1. freestanding (100)-oriented tetragonal HfO<sub>2</sub> (P42/nmc) thin film with a thickness of 8 cation layers, indexed on a 3.6 × 3.6 × 5.2 Å cell, with 1 × (O replaced by 2 F) on each face per 37 Å² cell: HSE06 on r²SCAN+rVV10 geometries (remark: not checked against measurements; it may have no barrier to the lower form; only metastable) γ<sub>surf</sub> (mean of both faces, relative to the crystal and free HF and H2O at 0 K) 0.3 J/m², absolute electrostatic potential energy difference between the vacuum regions on either side of the slab 0.00 eV
2. substrate-free Hf<sub>0.5</sub>Zr<sub>0.5</sub>O<sub>2</sub> film with a thickness of 5 cation layers, cut parallel to the (010) plane of the polar Pca21 crystal, polar axis c, Hf and Zr in alternate planes, bare: PBEsol on r²SCAN+rVV10 geometries (remark: not checked against measurements; it may have no barrier to the lower form; only metastable) γ<sub>surf</sub> (mean of both faces) 1.9 J/m², energy with respect to the bulk monoclinic (P21/c) phase 674.6 meV per cation, absolute electrostatic potential energy difference between the vacuum regions on either side of the slab 0.19 eV